Calculated properties

cubic intermetallic Ru2HfIn (#225) by DFT-r2SCAN → formation energy -0.49 eV per atom
CePdAsO (P4/nmm) by DFT-r2SCAN → nearest neighbours (Ce–O) 2.37 Å, nearest neighbours (Pd–As) 2.49 Å
MoIrZn (P4mm) by DFT-r2SCAN → theoretical band gap 0.00 eV
orthorhombic intermetallic Rh2Pt3Sn (#70) by DFT-r2SCAN → formation energy -0.20 eV per atom